| formula | symmetry | system | functional | remark | result |
|---|---|---|---|---|---|
| BaVSi3O9 | Cc | - | r2SCAN+U | - | computed band gap 1.30 eV |
| titanium aluminum carbide (Ti3AlC4) | Pm-3m | - | r²SCAN | - | bulk modulus B_0 246 GPa |
| sodium copper germanide (NaCu9Ge4) | I4/mcm | - | r²SCAN | - | mean formation energy of a set of vacancies 0.48 eV |
| TeBrCl | P21/c | - | r2SCAN+rVV10 | - | volume 30.2 Å^3/atom |
| lithium vanadium oxide (Li2V6O13) | C2/m | - | r²SCAN | - | ΔH_f -2.57 eV atom⁻¹ |
| Hf-Pt-Al compound Hf6PtAl2 | P-62m | - | r²SCAN | - | ΔH_f -0.52 eV atom⁻¹ |
| Ca-Pd-Cu compound Ca4PdCu3 | Pm | - | r²SCAN | - | average surface energy of the equilibrium crystal shape 0.80 J m⁻²; area fraction of the dominant facet family in the Wulff shape 21 %; flatness of the Wulff construction 1.01; degree of elongation of the equilibrium particle shape 1.07; sphericity of the Wulff shape 0.95; ΔE_f (5 nm particle) -0.117 eV atom⁻¹ |
| Fe2CoSn | F-43m | dilute Hf solute | r²SCAN | - | enthalpy of dissolution per Hf atom -0.79 eV; enthalpy of solution of Hf at saturation 0.00 eV; volume change per Hf solute atom 1.3 Å3 |
| Ho-Ir-Zn compound Ho2Ir2Zn | Immm | - | r²SCAN | - | volume 19.5 Å^3/atom |
| barium yttrium bismuth oxide (Ba2YBiO6) | C2/m | - | r²SCAN | - | total magnetic moment per atom 0.00 μ_B/atom |
| FeGaAl | Pmmm | - | r²SCAN | - | bulk modulus B_0 110 GPa |
| Fe7Ti3O15 | Cc | (101) surface | r²SCAN | may be polar | specific surface energy 1.01 J m⁻² |
| hafnium zirconium nitride (HfZr2N4) | Cmcm | Mg_i defect | r²SCAN | - | volume occupied by a single inserted Mg atom 11.4 Å3; change in total magnetic moment of the cell on adding one Mg atom 0.00 Bohr magnetons |
| rubidium beryllium phosphide (Rb4BeP2) | R-3m | - | r2SCAN+rVV10 | - | total magnetic moment per atom 0.00 μ_B/atom |
| Ga4GeSb2Te | I-42m | - | HSE06 | - | ΔH_f -0.25 eV atom⁻¹ |
| silver bismuth selenide (Ag3BiSe4) | C2/m | (2 0 1) face | r²SCAN | - | electron work function 5.24 eV |
| Pr-Ni compound PrNi | Cmcm | (0 1 0) face | r²SCAN | on (010), with the saddle 0.01 eV below the gas | dissociative adsorption barrier of gas-phase NH3 (r2SCAN) 0.00 eV |
| LiBiSiO4 | Pnma | - | r²SCAN | - | volume 12.5 Å^3/atom |
| KBaBiWO6 | F-43m | - | r²SCAN | - | high-frequency dielectric constant ε_∞ (r2SCAN) 5.27 |
| yttrium iron silicide (YFeSi2) | P21/m | - | r²SCAN | - | highest magnetic moment on any atom 0.84 Bohr magnetons; μ_0M 0.00 T; abs((N_↑ − N_↓)/(N_↑ + N_↓)) at E_F 0.00 %; E(lowest non-FM order) − E(FM) -5 meV per magnetic atom |
| Li2Ga3SbO8 | R-3m | - | r²SCAN | - | hole polaron level above the VBM 2.10 eV; stabilisation energy of the self-trapped hole relative to the delocalised hole 0.75 eV; O-centered hole polaron level depth 2.10 eV |
| (1 0 0)-oriented iron(II) oxide surface | Immm | - | r2SCAN+U | - | adsorption energy E_ads of H2O on a surface metal or metalloid cation -0.50 eV; adsorption energy E_ads of NH3 on a surface metal or metalloid cation -0.55 eV; ΔΔE_ads(H2O − NH3) at a metal/metalloid ion site 0.05 eV |
| yttrium scandium molybdenum oxide (Y35ScMo6O72) | P1 | - | r²SCAN | - | ΔH_f -3.56 eV atom⁻¹ |
| strontium mercury antimonide (SrHgSb) | C2/m | - | r2SCAN+rVV10 | - | total magnetic moment per atom 0.00 μ_B/atom |